First-principles data

Task: estimate the r2SCAN+rVV10 result for Ba,Mo co-doped antipolar orthorhombic Pbca HfO2 with 3.12% Ba and 3.12% Mo on the cation sites (0 GPa, Hf30BaMoO64 quasirandom supercell, single configuration).
Answer: Ba effective coordination number 7.0, mean Ba bond length 2.497 Å, Hf effective coordination number 6.7, mean Hf bond length 2.134 Å, Mo effective coordination number 6.3 and mean Mo bond length 1.973 Å

Q: What does r2SCAN+rVV10 give for Ba,Mo co-doped antipolar orthorhombic Pbca HfO2 with 6.25% Ba and 6.25% Mo on the cation sites (0 GPa, Hf28Ba2Mo2O64 quasirandom supercell, single configuration)?
A: The Ba effective coordination number is 7.1, the mean Ba bond length is 2.497 Å, the Hf effective coordination number is 6.6, the mean Hf bond length is 2.134 Å, the Mo effective coordination number is 6.3 and the mean Mo bond length is 1.975 Å.